Calculated properties

When Sr at the Hf position adjacent to Si at the Hf position in ordered Hf0.5Zr0.5O2 in Pc, no. 7 (polar orthorhombic phase, Hf and Zr in alternate (001) planes, charge -1, spin 1/2, about C1 symmetry, nucleus: Zr with 7 O at 2.06 to 2.34 Å, 2.15 Å from the atom with the most spin) is calculated with PBEsol on HSE06 geometries (remark: this charge is never the stable one), the quadrupolar coupling constant of ⁹¹Zr is 33.3 MHz and the net unpaired spin inside the atomic Voronoi polyhedron is 0.007 electrons.
When Sc at the Zr position adjacent to Ga at the Zr position in monoclinic ZrO2 (charge -1, spin 1/2, about C1 symmetry, nucleus: Zr with 7 O at 2.05 to 2.27 Å, 3.68 Å from the atom with the most spin) is calculated with DFT-HSE06 (remark: this charge is never the stable one), the quadrupolar coupling constant of ⁹¹Zr is -24.6 MHz, the asymmetry of the EFG tensor is 0.31, the net unpaired spin inside the atomic Voronoi polyhedron is -0.001 electrons and the d contribution to the site's PAW-sphere spin magnetisation is -0.001 electrons.